DFT results

an isolated pair of neutral K and Ta atoms, lowest electronic state found, head-on collision, by centre-of-mass energy
functional: scalar-relativistic r2SCAN
remark: not checked against measurements
apsis of the collision at 300 eV: 0.838 Å
apsis of the collision at 1000 eV: 0.602 Å
apsis of the collision at 3000 eV: 0.4279 Å

single gas-phase pair of neutral S and Sb atoms, lowest electronic state found, head-on collision, by centre-of-mass energy
functional: scalar-relativistic LDA
remark: not checked against measurements
apsis of the collision at 1 eV: 1.717 Å
apsis of the collision at 3 eV: 1.666 Å
apsis of the collision at 10 eV: 1.540 Å
apsis of the collision at 30 eV: 1.348 Å
apsis of the collision at 100 eV: 1.066 Å
apsis of the collision at 300 eV: 0.812 Å